L12 ZnPt3 in Pm-3m by AM05+SOC → calculated E$_{gap}$ 0.00 eV
tetragonal FrGe$_{2}$F$_{5}$ in I4/mmm by HSE06 hybrid DFT → calculated direct gap E$_{g}$,dir 3.847 eV, directional harmonic mean hole mass ⟨1/m$_{h}$*⟩⁻¹ 0.554 mₑ
monoclinic SnTe$_{2}$ in P2$_{1}$/c by DFT-LDA → lowest optical phonon frequency at Γ (imaginary shown as negative) 26.80 cm⁻¹
cubic KLiGeCl$_{6}$ in F$\bar{4}$3m by r²SCAN+rVV10 (remark: doubtful) → directional harmonic mean hole mass ⟨1/m$_{h}$*⟩⁻¹ 1.257 mₑ
Ge4S7O in P1 by DFT (PBEsol) → V/N 22.4 Å³/atom
rhombohedral Ba$_{2}$LaTaO$_{6}$ in R$\bar{3}$, +2.4% uniaxial deformation along [1$\bar{1}$00] by HSE06 hybrid DFT (remark: doubtful: the cells may differ in a second way, such as a distortion that only some of them made, so their differences needn't come from the stated change) → shortest Ba–neighbor distance in the first coordination shell 2.753 Å, distance from barium to the furthest atom in its first coordination sphere 2.773 Å
monoclinic TlLiCa$_{3}$O$_{4}$ in Cm by HSE06 hybrid DFT → calculated direct gap E$_{g}$,dir 3.498 eV
Rh5Ni in P4/mmm, +1% uniaxial strain along [001] by r2SCAN meta-GGA → lowest optical phonon frequency at Γ (imaginary shown as negative) 95.67 cm⁻¹
rhombohedral La$_{2}$ScAlO$_{6}$ in R$\bar{3}$ by PET-OMat-S (machine-learned potential) → V/N 12.3 Å³/atom
wurtzite ZnS in P63mc, -1.5% uniaxial strain along [1-100] by Stillinger-Weber (force field) → ΔE vs. the undeformed cell 0.943 meV/atom, applied uniaxial stress (σ > 0 for tension) -1.013 GPa
Zr3In2Ga in P4/mmm by r2SCAN meta-GGA → mean density of states in a window of roughly ±0.2 eV centred on E$_{F}$ 0.599 states/eV per atom, directionally averaged bare plasma frequency 4.686 eV, bare in-plane plasma frequency ω$_{p}$,ab 5.389 eV, unscreened plasma frequency along c 2.793 eV, mean ρ$_{0}$ × λ over crystal directions 13.24 10⁻¹⁶ Ω m², ab-plane ρ × λ 9.894 10⁻¹⁶ Ω m²
LaInF6 in Fm-3m, -1% biaxial strain in the (001) plane by WC → ΔE vs. the undeformed cell 2.833 meV/atom, direction-averaged in-plane stress σ$_{ip}$ (positive for tension) -2.152 GPa
monoclinic Ca$_{4}$PCl$_{5}$ in C2/m, -1% uniaxial deformation along [100] by WC → V/N 26.9 Å³/atom
monoclinic Zr$_{4}$CN$_{3}$ in P2/m by HSE06 hybrid DFT → calculated E$_{gap}$ 0.00 eV
trigonal ordered TiS$_{0.5}$Se$_{0.5}$Te in P3m1 by r²SCAN+D3(BJ) → formation energy per atom -1.13 eV per atom
cubic HfPtCuZn in F$\bar{4}$3m by DFT (PBEsol) → formation energy per atom -0.55 eV per atom